{"formula": "BiCuOSe (bismuth copper selenium oxide)", "sg": "No. 129", "case": "Ni atom occupying a Cu lattice site (Ni_Cu)", "xc": "the study of a defect (r²SCAN, against HSE06's band edges)", "mid-gap defect formation energy in the most favourable chemical-potential limit [eV]": 0.47}
{"formula": "Mg3Te2Se", "sg": "No. 9", "case": "Li interstitial defect (Li_i)", "xc": "the study of a defect (r²SCAN+rVV10, against HSE06's band edges)", "mid-gap defect formation energy in the most favourable chemical-potential limit [eV]": -0.18, "interstitial formation energy at mid-gap (elemental reference) [eV]": -0.91}
{"formula": "Bi2TeO6", "sg": "No. 64", "case": "Ti atom occupying a Te lattice site (Ti_Te)", "xc": "the study of a defect (r²SCAN, against HSE06's band edges)", "mid-gap defect formation energy in the most favourable chemical-potential limit [eV]": 1.61}
{"formula": "pyrochlore scandium pyrosilicate", "sg": "No. 227", "case": "N interstitial defect (N_i)", "xc": "the study of a defect (r²SCAN, against HSE06's band edges)", "mid-gap defect formation energy in the most favourable chemical-potential limit [eV]": 6.28, "interstitial formation energy at mid-gap (elemental reference) [eV]": 5.25}
{"formula": "β-triboron silicide", "case": "Ga interstitial defect (Ga_i)", "xc": "the study of a defect (r²SCAN, against HSE06's band edges)", "mid-gap defect formation energy in the most favourable chemical-potential limit [eV]": 2.65, "interstitial formation energy at mid-gap (elemental reference) [eV]": 2.65}
{"formula": "Sb2Te3 (diantimony tritelluride)", "sg": "No. 166", "case": "Pb atom occupying a Sb lattice site (Pb_Sb)", "xc": "the study of a defect (r²SCAN+rVV10, against HSE06's band edges)", "mid-gap defect formation energy in the most favourable chemical-potential limit [eV]": -0.15, "formation energy of the defect on its preferred site (Fermi level at midgap, most favourable chemical potentials) [eV]": -0.15}
{"formula": "Sr2ZnS3", "sg": "Pnma", "case": "Sb on S's site", "xc": "the study of a defect (r²SCAN, against HSE06's band edges)", "mid-gap defect formation energy in the most favourable chemical-potential limit [eV]": 1.43}
{"formula": "Cu2InGaTe2Se2", "sg": "No. 5", "case": "Be interstitial defect (Be_i)", "xc": "the study of a defect (r²SCAN+rVV10, against HSE06's band edges)", "mid-gap defect formation energy in the most favourable chemical-potential limit [eV]": 2.76, "interstitial formation energy at mid-gap (elemental reference) [eV]": 1.76}
{"formula": "brownmillerite Sr2In2O5", "sg": "No. 46", "case": "N atom occupying an O lattice site (N_O)", "xc": "the study of a defect (r²SCAN, against HSE06's band edges)", "mid-gap defect formation energy in the most favourable chemical-potential limit [eV]": 2.63}
{"formula": "BiInS3", "sg": "P21/m", "case": "Si on Bi's site", "xc": "the study of a defect (r²SCAN+rVV10, against HSE06's band edges)", "mid-gap defect formation energy in the most favourable chemical-potential limit [eV]": 0.65}
{"formula": "Ca5Ga6O14", "sg": "No. 36", "case": "Ca self-interstitial (Ca_i)", "xc": "the study of a defect (r²SCAN, against HSE06's band edges)", "mid-gap defect formation energy in the most favourable chemical-potential limit [eV]": 0.16, "interstitial formation energy at mid-gap (elemental reference) [eV]": -2.64}
{"formula": "ScGa3N4", "sg": "No. 8", "case": "Cu interstitial defect (Cu_i)", "xc": "the study of a defect (r²SCAN, against HSE06's band edges)", "mid-gap defect formation energy in the most favourable chemical-potential limit [eV]": 2.87, "interstitial formation energy at mid-gap (elemental reference) [eV]": 2.82}